| Crystal | System | Theory | Remark | Result |
|---|---|---|---|---|
| vacuum-separated HfO2 (100) slab containing 2 cation planes and constructed from the cubic structure (space group Fm-3m) | clean surface, symmetry-constrained | r2SCAN+rVV10 | not checked against measurements | energy of the crystal that it was cut from relative to the bulk monoclinic (P21/c) phase 203.1 meV per cation |
| anatase (titanium dioxide) | manganese at the titanium position (Mn_Ti), most stable geometry for each charge state | HSE | an unsure charge correction; the supercell may bias an open shell's anisotropy; a doubtful electronic state; not checked against measurements | change in formation energy at a hydrostatic volume change of +1.5% (charge -1, Fermi level at the valence band top) -33 meV; change in formation energy at +2% biaxial strain in the (001) plane (charge -1, Fermi level at the valence band top) -264 meV; change in formation energy at +1% strain under uniaxial stress along [100] (charge -1, Fermi level at the valence band top) -73 meV |
| gas-phase ligand exchange Mo(CH2CHCH2)Cp(CO)2 + SiH2Cl2 → MoCpCl(CO)2 + SiH2ClCH2CHCH2 | - | transition-state theory with Eckart tunneling on PBE0-D3(BJ)//ωB97X-D3(BJ) | not checked against measurements; part of the path wasn't followed, so the barrier may be higher | log10 of the rate constant in cm³ molecule⁻¹ s⁻¹ (100 °C, high-pressure limit) -35.9; log10 of the rate constant in cm³ molecule⁻¹ s⁻¹ (200 °C, high-pressure limit) -31.6; log10 of the rate constant in cm³ molecule⁻¹ s⁻¹ (300 °C, high-pressure limit) -28.7; log10 of the rate constant in cm³ molecule⁻¹ s⁻¹ (400 °C, high-pressure limit) -26.7 |
| regular Si–O bond near the a-SiO2/a-InGaZnO4 interface (model 2) | 0.8 Å into the amorphous SiO2 from interface 2, total charge 0, reaction: Si-O + H2O → Si-OH + H-O | r²SCAN | one path at one site in one model; an end point may not be fully relaxed; more than one step, with one saddle converged; the path dips below its end; not checked against measurements | reverse barrier 0.17 eV |
| clean NiSi(010) slab (Miller indices referred to the Pnma cell with b shortest) | Si atom (bonded to 2 H and 2 N, and to 2 Ni of the surface) of intact adsorbed SiH2(NMe2)2, coverage = 0.89/nm2 | PBEsol ΔSCF on r2SCAN+rVV10 geometries | its lab check passed, but had no case like this; the thin slab distorts; the surface is metastable, as it has a lower form | core-level Si 2p3/2 binding energy (from the Fermi level, calibrated to one measured line) 101.09 eV; core-level Si 2p3/2 binding-energy shift (relative to the substrate's own line) 1.32 eV |
| amorphous SiO2 slab with 4.1 Si-bound CH3 groups per nm² of surface | etch step (*O)3Si(CH3) + H2O(g) → (*O)2Si(CH3)(OH) + *OH (H2O breaking the Si-O back bond), initial d(Si-O) = 1.62, 1.64, 1.67 Å and d(Si-C) = 1.85 Å at the reacting Si, 1.62 Å bond broken, cell area 1.45 nm² | transition-state theory on HSE06-D3(BJ)//r2SCAN+rVV10 | r2SCAN+rVV10 missed its lab check on barriers; may include the release of crowding strain; one patch of a glass that a learned potential made; one site of one small amorphous model | log10 of the rate of crossing the barrier in s⁻¹ (from the gas at 1 Torr, per free site, 25 °C) -18.0; log10 of the rate of crossing the barrier in s⁻¹ (from the gas at 1 Torr, per free site, 250 °C) -9.4; log10 of the rate of crossing the barrier in s⁻¹ (from the gas at 1 Torr, per free site, 600 °C) -4.7; log10 of the rate constant of crossing the barrier in s⁻¹ (from the adsorbed state, 25 °C) -13.8; log10 of the rate constant of crossing the barrier in s⁻¹ (from the adsorbed state, 250 °C) -3.2; log10 of the rate constant of crossing the barrier in s⁻¹ (from the adsorbed state, 600 °C) 2.4 |
| the reaction Ru(tmm)* + O* → Ru(CH2C(CH)CH2)* + OH* on Ru(10-15) | tmm: trimethylenemethane | r2SCAN+rVV10//rev-vdW-DF2 | this method puts whole depositions too far uphill | reaction energy (each species adsorbed separately) 0.17 eV |
| otherwise H-covered Si(110) | reaction AlCl3(g) → AlCl2* + Cl* (dissociative adsorption) at two bonded surface atoms (bare Si and bare Si), 1.25 nm² cell | r2SCAN+rVV10 | not checked against measurements | reaction energy (from the separated reactants to the product) -2.11 eV |
| amorphous InGaZnO4 (cooled at 3 K/ps) | O atom (bonded to 2 In, 1 Ga and 1 Zn at 1.88 to 2.22 Å), defect-free, quenched sample 2 | r2SCAN with semicore states | such values missed their lab check; a learned potential made the glass | quadrupole coupling C_Q of ¹⁷O 2.80 MHz |
| amorphous mixed oxide of indium, gallium and zinc in the atomic proportions 3:1:2 | In atom (bonded to 5 O; 2.99 Å from the defect) at interstitial H (charge -1; as H on metal; nearest metals Ga at 1.8 Å, In at 1.8 Å, Zn at 2.9 Å, In at 3.0 Å and In at 3.3 Å) | LAK on r2SCAN geometries | such values missed their lab check, which had only other elements; a learned potential made the glass; usually not the lowest form at this charge | quadrupole coupling C_Q of ¹¹⁵In -279 MHz |
| interstitial O in a non-crystalline In-Ga-Zn mixed oxide (In:Ga:Zn = 1:2:1 by moles of metal) | at a site where it rests at charge 0 as a peroxide ion, with O bonded to Zn at 2.00 Å, Zn at 2.03 Å, Zn at 2.14 Å, and O bonded to Ga at 2.03 Å | HSE | a learned potential made the glass; not checked against measurements, and a related check on crystals missed; a single hole may be bound too weakly; one site in one model | transition level below conduction band (0/-1) 0.35 eV; transition level below conduction band (-1/-2) 1.74 eV; transition level above valence band (0/-1) 2.46 eV; transition level above valence band (-1/-2) 1.07 eV |
| an interstitial N2 molecule in amorphous In-Ga oxide (In:Ga = 1:5) | mean over sites beside voids, Fermi level at the conduction band minimum, against N2 gas | HSE06 (relaxed in HSE06) | a learned potential made the glass; not checked against measurements; without dispersion | formation energy (charge 0) 1.36 eV |
| amorphous mixed oxide of indium, gallium and zinc in the atomic proportions 1:3:2 | O atom (bonded to 1 Ga and 3 Zn at 1.85 to 2.25 Å), quenched, defect-free, sample ID 4 | r²SCAN | such values missed their lab check; a learned potential made the glass | quadrupole coupling C_Q of ¹⁷O -1.75 MHz; field-gradient asymmetry η 0.88 |
| BH on Mo(111) | A = 1.2 nm² | rev-vdW-DF2 | lies above a mixture of thinner and denser layers in rev-vdW-DF2 | mean formation energy per adsorbate (2.5 per nm², against BH3(g) and H2(g)) -2.15 eV |
| P_Se defect in a free-standing 1T-HfSe2 monolayer | - | rev-vdW-DF2 | - | most stable charge with Fermi level in mid gap -1 e |
| orthorhombic tantalum(V) nitride | interstitial sodium (Na_i) | HSE06 + a hydrogenic model with r2SCAN's band mass | a lower state may be missing; this method missed its lab check | transition level above valence band (+1/0) 2.27 eV; transition level below conduction band (+1/0) 0.00 eV |
| (0001)-oriented β-Si3N4 with 6.0 NH2 and 6.0 NH surface species per nm² | band of the symmetric C-H stretch of CH3 bonded to O (3 modes per cell) at the reacting site after the step N-H* + Hf(OMe)4 → N-Hf(OMe)3* + MeOH, simulation cell of 1.5 nm² | GGA-PBEsol | such values missed their lab check in r2SCAN+rVV10; the product may have lower forms | harmonic wavenumber (intensity-weighted mean) 2853 cm-1 |
| cleavage of the Si–O bond in Si(OH)3-OH by aqueous HCl | associative route in 1 M pre-associated etchant with 3 extra explicit solvent waters | ωB97M-V/SMD//B3LYP-D4 | this method missed its lab check | electronic energy of the reactant complex relative to the separated reactants -47.6 kJ/mol; electronic energy of the first transition state relative to the separated reactants (Si-Cl forms and 2 H transfers) -3.0 kJ/mol; electronic energy of the intermediate relative to the separated reactants (adduct) -7.5 kJ/mol; electronic energy of the second transition state relative to the separated reactants (Si-O breaks) 12.2 kJ/mol; electronic energy of the product complex relative to the separated reactants -12.3 kJ/mol |
| otherwise clean GaN(10-10) surface | reaction N2H4(g) + H* → N2H3* + H2(g) (exchange with a surface group; the molecule's H atom bonds to the surface group's H atom, and the rest of the molecule stays on the surface) at a surface Ga atom, surface supercell of 1.32 nm² | r2SCAN+rVV10 | not checked against measurements | adsorption energy before reaction (negative if bound) -2.20 eV; reaction energy (from the separated reactants to the separated products) -1.22 eV; reaction energy (from the separated reactants to the adsorbed products, before desorption) -1.37 eV; desorption energy of the gaseous product 0.16 eV |
| aqueous acid attack by H3O⁺ on cluster-modeled HfO2 (Hf(OH)3-OHf(OH)3) with hydrolytic Hf-O bond rupture | 3 additional explicit water molecules, 1 M etchant, hydrolysis | ωB97M-V/C-PCM//B3LYP-D4 | this method missed its lab check; the metal has fewer neighbors than in many solids, so may react far more easily than its film; the metal may hold too few waters; ωB97M-V's barriers on metals are below measured ones; forms with a further bridge, which can be much lower, were left out | Gibbs energy barrier at 25 °C (largest rise from the reactants or any minimum reached first) 81.9 kJ/mol; log10 of the Eyring rate per bond in s⁻¹ (25 °C, 1 mol/L of etchant) -1.5 |
| the gas-phase dissociation InH3(C2H4) → InH2(C2H4) + H | - | PBE0-D3(BJ)//ωB97X-D3(BJ) | not checked against measurements | bond dissociation energy at 0 K 2.78 eV |
| gas-phase reaction Cd(OtBu)2 → Cd(OtBu) + OtBu | - | CCSD(T)//PBE0-D3(BJ) | not checked against measurements | bond dissociation enthalpy at 298 K 302.5 kJ/mol |
| wurtzite Al0.67Sc0.33N with Mg on 8.33% of the cation sites and O on 8.33% of the anion sites | stress-free, one quasi-random Al28Sc16Mg4N44O4 cell | r2SCAN+rVV10 | - | mean Bader charge of Al 2.49 e; mean Bader charge of Sc 1.90 e; mean Bader charge of Mg 1.71 e; mean Bader charge of N -2.29 e; mean Bader charge of O -1.56 e |
| Lu-substituted Al0.67Sc0.33N in the rocksalt structure (Lu cation-site fraction 2.08%) | zero external stress, random alloy modelled by one Al31Sc16LuN48 SQS | GGA-PBEsol | not checked against measurements | lattice constant a 4.228 Å |